At the scalar-relativistic r2SCAN level, the O–Co pair (neutral atoms, isolated) (most stable electronic state found, plus sign indicates excess positive charge on the Co side) shows a dipole moment at a separation of 0.9 Å of -1.43 D, a dipole moment at a separation of 1 Å of -0.74 D, a dipole moment at a separation of 1.1 Å of 0.16 D, a dipole moment at a separation of 1.2 Å of 1.12 D, a dipole moment at a separation of 1.3 Å of 2.07 D and a dipole moment at a separation of 1.4 Å of 2.86 D.
According to ωB97M-V without VV10//ωB97X-D3(BJ), gaseous Sn(dmamp)2 (name: bis(1-dimethylamino-2-methyl-2-propoxo)tin) has a magnitude of the dipole moment of 0.84 D.
According to ωB97M-V without VV10//ωB97X-D3(BJ), gaseous Sn(NMe2)3 (name: tris(dimethylamido)tin) has a magnitude of the dipole moment of 0.69 D.
According to ωB97X-D3(BJ), gaseous Hf(OC6H5)I3 has a permanent electric dipole moment (μ) of 2.50 D.
At the ωB97M-V without VV10//ωB97X-D3(BJ) level, gaseous AlMe(OtBu) (name: (tert-butoxo)(methyl)aluminium) shows a magnitude of the dipole moment of 0.73 D.
At the ωB97X-D3(BJ) level, gaseous Ta(SiBrCl2)Br4 shows a permanent electric dipole moment (μ) of 0.31 D.
According to ωB97M-V without VV10//ωB97X-D3(BJ), gaseous Ge(NH2)4 (name: tetraaminogermane) has a magnitude of the dipole moment of 0.00 D.
At the PBE0-D3(BJ) level, gaseous InMe2(OH) shows a magnitude of the dipole moment of 2.46 D, a HOMO level of -7.47 eV, a computed frontier orbital energy gap of 6.70 eV, a ZPVE of 220.1 kJ/mol, an absolute entropy at 298 K (standard state) of 373 J/(mol K) and a harmonic wavenumber of the strongest infrared band of 568 cm^-1.
At the PBE0-D3(BJ) level, gaseous ZrCl3Br shows a magnitude of the dipole moment of 0.15 D, a HOMO level of -9.21 eV, a computed frontier orbital energy gap of 6.48 eV, a ZPVE of 12.0 kJ/mol, an absolute entropy at 298 K (standard state) of 384 J/(mol K) and a harmonic wavenumber of the strongest infrared band of 426 cm^-1.
According to PBE0-D3(BJ), gaseous TaHBr4 has a magnitude of the dipole moment of 0.58 D, a HOMO level of -8.03 eV, a computed frontier orbital energy gap of 4.70 eV, a ZPVE of 29.2 kJ/mol, an absolute entropy at 298 K (standard state) of 418 J/(mol K) and a harmonic wavenumber of the strongest infrared band of 269 cm^-1.
At the PBE0-D3(BJ) level, gaseous [Mg(NiPr2)2]2 shows a magnitude of the dipole moment of 1.90 D, a HOMO level of -4.84 eV, a computed frontier orbital energy gap of 4.53 eV, a ZPVE of 2045.4 kJ/mol, an absolute entropy at 298 K (standard state) of 976 J/(mol K) and a harmonic wavenumber of the strongest infrared band of 3104 cm^-1.
According to PBE0-D3(BJ), gaseous ZnMe2 has a magnitude of the dipole moment of 0.00 D, a HOMO level of -7.19 eV, a computed frontier orbital energy gap of 6.86 eV, a ZPVE of 184.7 kJ/mol, an absolute entropy at 298 K (standard state) of 304 J/(mol K) and a harmonic wavenumber of the strongest infrared band of 718 cm^-1.
At the ωB97M-V without VV10//ωB97X-D3(BJ) level, gaseous GeMe(vinyl) (name: methyl(vinyl)germanium) shows a magnitude of the dipole moment of 0.83 D.
At the PBE0-D3(BJ) level, gaseous Os(PF3)3 (remark: a ground state's spin is unsure) shows a magnitude of the dipole moment of 2.08 D, a HOMO level of -6.96 eV, a computed frontier orbital energy gap of 3.43 eV, a ZPVE of 85.6 kJ/mol, an absolute entropy at 298 K (standard state) of 530 J/(mol K) and a harmonic wavenumber of the strongest infrared band of 855 cm^-1.
At the rev-vdW-DF2 level, gaseous In(C17H30N3)(Me)2 (C17H30N3 has SMILES C1CCC(N=C([N-]C2CCCCC2)N2CCCC2)CC1) (from the crystal with space group Pbcn, 4 formula units per primitive cell, hypothetical packing copied from the Al analogue) shows a net dipole moment of 3.77 D, an In-N bond length (avg.) of 2.243 Å and an In-C bond length (avg.) of 2.177 Å.
According to scalar-relativistic r2SCAN, an isolated pair of neutral B and Ba atoms (lowest electronic state found, positive if the Ba end is positive) has a dipole moment at a separation of 0.15 Å of 2.95 D, a dipole moment at a separation of 0.2 Å of 2.82 D, a dipole moment at a separation of 0.25 Å of 2.68 D, a dipole moment at a separation of 0.3 Å of 2.51 D, a dipole moment at a separation of 0.35 Å of 2.19 D and a dipole moment at a separation of 0.4 Å of 2.22 D.
At the scalar-relativistic r2SCAN level, an isolated pair of neutral Mo and I atoms (lowest electronic state found, positive if the I end is positive) shows a dipole moment at a separation of 0.35 Å of -2.93 D, a dipole moment at a separation of 0.4 Å of -3.98 D, a dipole moment at a separation of 0.45 Å of -3.68 D, a dipole moment at a separation of 0.5 Å of -3.58 D, a dipole moment at a separation of 0.6 Å of 0.39 D and a dipole moment at a separation of 0.7 Å of 1.72 D.
According to ωB97X-D3(BJ), gaseous HOSiH2OSiH2OSiH2Cl has a permanent electric dipole moment (μ) of 1.34 D.
At the scalar-relativistic r2SCAN level, the P–Ar pair (neutral atoms, isolated) (most stable electronic state found, plus sign indicates excess positive charge on the Ar side) shows a dipole moment at a separation of 0.45 Å of 0.70 D, a dipole moment at a separation of 0.5 Å of 0.73 D, a dipole moment at a separation of 0.6 Å of 1.01 D, a dipole moment at a separation of 0.7 Å of 1.31 D, a dipole moment at a separation of 0.8 Å of 3.19 D and a dipole moment at a separation of 0.9 Å of 2.74 D.
At the ωB97M-V without VV10//ωB97X-D3(BJ) level, gaseous IrOCl4 (name: tetrachlorooxoiridium) shows a magnitude of the dipole moment of 0.27 D.
At the ωB97M-V without VV10//ωB97X-D3(BJ) level, gaseous PI2 (name: phosphorus diiodide) shows a magnitude of the dipole moment of 0.11 D.
According to PBE0-D3(BJ), gaseous SiMe3(NSi2H6) (NSi2H6: disilylamido) has a magnitude of the dipole moment of 1.20 D, a HOMO level of -7.31 eV, a computed frontier orbital energy gap of 6.99 eV, a ZPVE of 441.6 kJ/mol, an absolute entropy at 298 K (standard state) of 463 J/(mol K) and a harmonic wavenumber of the strongest infrared band of 944 cm^-1.
According to scalar-relativistic r2SCAN, the Kr–Rh pair (neutral atoms, isolated) (most stable electronic state found, plus sign indicates excess positive charge on the Rh side) has a dipole moment at a separation of 0.3 Å of -2.49 D, a dipole moment at a separation of 0.35 Å of 5.00 D, a dipole moment at a separation of 0.4 Å of -0.12 D, a dipole moment at a separation of 0.45 Å of 1.95 D, a dipole moment at a separation of 0.5 Å of 0.63 D and a dipole moment at a separation of 0.6 Å of 0.44 D.
According to ωB97M-V without VV10//ωB97X-D3(BJ), gaseous InH(OH)2 (name: hydridodihydroxoindium) has a magnitude of the dipole moment of 2.38 D.
At the PBE0-D3(BJ) level, gaseous SnMe3(acac) (acac: acetylacetonato) shows a magnitude of the dipole moment of 1.68 D, a HOMO level of -6.66 eV, a computed frontier orbital energy gap of 5.47 eV, a ZPVE of 578.3 kJ/mol, an absolute entropy at 298 K (standard state) of 554 J/(mol K) and a harmonic wavenumber of the strongest infrared band of 1573 cm^-1.
According to ωB97X-D3(BJ), gaseous MoO(SiH3)(OH)Cl2 has a permanent electric dipole moment (μ) of 1.27 D.
At the PBE0-D3(BJ) level, gaseous Zn(acac)2(NMe3) (acac: acetylacetonato) shows a magnitude of the dipole moment of 2.51 D, a HOMO level of -6.15 eV, a computed frontier orbital energy gap of 5.34 eV, a ZPVE of 913.9 kJ/mol, an absolute entropy at 298 K (standard state) of 698 J/(mol K) and a harmonic wavenumber of the strongest infrared band of 1660 cm^-1.
According to ωB97X-D3(BJ), gaseous RhH(CO)3 has a permanent electric dipole moment (μ) of 0.82 D.
According to PBE0-D3(BJ), gaseous [GaMe2F]2 has a magnitude of the dipole moment of 0.00 D, a HOMO level of -7.76 eV, a computed frontier orbital energy gap of 7.36 eV, a ZPVE of 391.2 kJ/mol, an absolute entropy at 298 K (standard state) of 503 J/(mol K) and a harmonic wavenumber of the strongest infrared band of 426 cm^-1.
At the ωB97X-D3(BJ) level, gaseous ZrCl3 shows a permanent electric dipole moment (μ) of 0.01 D.
According to scalar-relativistic r2SCAN, the He–N pair (neutral atoms, isolated) (most stable electronic state found, plus sign indicates excess positive charge on the N side) has a dipole moment at a separation of 2 Å of -0.17 D, a dipole moment at a separation of 2.2 Å of -0.10 D, a dipole moment at a separation of 2.4 Å of -0.06 D and a dipole moment at a separation of 2.6 Å of -0.03 D.
According to ωB97X-D3(BJ), gaseous BBr3 has a permanent electric dipole moment (μ) of 0.00 D.